First-principles data

the reaction IrH(PF3)4* → Ir(PF3)4* + H* on Ir(111) precovered with 1.9 PF3 per nm² (1.61 nm² cell) was studied in rev-vdW-DF2 (remark: this method missed its lab check on clean surfaces' barriers; any barrier to entering the layer is left out; no saddle, as the path falls straight to the products; further bonds break past the saddle), where its energy of the proposed path's top relative to the gas-phase reactant equals -0.56 eV. Within optB88-vdW//rev-vdW-DF2, decomposition of adsorbed AlH2(CH3) to adsorbed AlH2 and adsorbed CH3 on Al/Ru-terminated RuAl(110) (remark: the same calculation in rev-vdW-DF2 missed its lab check; the barrier may be far too high, as the path may not begin at the reactant's lowest pose; no saddle, as the path falls straight to the products) is found to have an energy of the proposed path's top relative to the gas-phase reactant of -2.59 eV. Within RPBE//rev-vdW-DF2, IrCl(CO)3* → Ir(CO)3* + Cl* on Al/Ir-terminated IrAl(110) with 5.9 Cl per nm² already adsorbed (surface cell area 1.02 nm²) (remark: the layer rearranges into a higher form than its reference, and a lower one may exist; the barrier may be far too high, as the top wasn't joined to the reactant; no saddle, as the path falls straight to the products) is found to have an energy of the proposed path's top relative to the gas-phase reactant of 0.59 eV.